First-principles data

N2H4* decomposition to 2 NH2* on the (0001) surface of ruthenium already carrying 1.9 cyclopentadienyl (Cp) groups per square nanometer (1.59 nm² surface supercell) was studied in rev-vdW-DF2 (remark: not checked against measurements), where its reaction energy with each species adsorbed separately equals -1.86 eV.
Within r2SCAN+rVV10//rev-vdW-DF2, the loss of one Cl atom from adsorbed SiH2Cl2 to the Mo(321) surface, leaving SiH2Cl* and Cl* (remark: not checked against measurements) is found to have a reaction energy with each species adsorbed separately of -3.81 eV.